Computed values

Se4TiZr (C2/m, #12), neutral titanium-on-zirconium antisite, 36-atom cell by mBEEF → DOS within ~0.4 eV of EF 0.160 states/eV per atom